DFT results

With rev-vdW-DF2, we obtain for the band of the skeletal bend at CH bonded to two C and Ru (2 modes per cell) at the reacting site after the step O-H* + RuCpEt(CO)2 → O-Ru(C5H5)(CO)2* + C2H6 on SiO2(101) (α-cristobalite, 4.9 single silanols/nm²) (1.6 nm² cell) (remark: not checked against measurements; the product may have lower forms) an infrared intensity (per cell, field normal to the surface) of 7.7 km/mol.